DFT results

When TaSr$_{2}$BaN$_{3}$ in Amm2, #38 is calculated with evGW@r²SCAN, the calculated band gap is 1.88 eV.
We ran HSE03+SOC on GaAl3N3As in P3m1 and found that its calculated band gap is 0.00 eV.